{"compound": "NpNi2Si2", "space_group": "I4/mmm, No. 139", "system": "ε_biax = +1.5% in the (110) plane", "method": "mBEEF", "density of states within about 0.4 eV of the Fermi energy [states/eV per atom]": 0.924, "spin polarisation of the electronic states near the Fermi level [%]": -8.04, "largest local spin magnetic moment μ_spin [Bohr magnetons]": 3.421}
{"compound": "Ti7Mo", "space_group": "P4/mmm, No. 123", "method": "r²SCAN", "cell volume per atom [Å^3/atom]": 17.0}